Computed values

compound & space group & functional & remark & energy relative to the composition-weighted average of SiS$_2$ and SiSe$_2$ in their I$\bar{4}$2d forms [meV/atom] \\
\hline
ordered SiSe$_{0.5}$S$_{1.5}$ & C2 & HSE06 & doubtful: it includes the strain energy of another functional's geometry & 5.306 \\